Calculated properties

## C_O with added H near the a-Al2O3/a-InGaZn4O7 interface, a-Al2O3 side of interface 1, d = 0.3 Å
TASK results
remark: one site in one model; a metastable level in HSE06; the same calculation in HSE06 missed its lab check
+2/+1 CTL referenced to the VBM of amorphous InGaZn4O7: 0.49 eV
+1/0 CTL referenced to the VBM of amorphous InGaZn4O7: 2.01 eV
0/-1 CTL referenced to the VBM of amorphous InGaZn4O7: 1.16 eV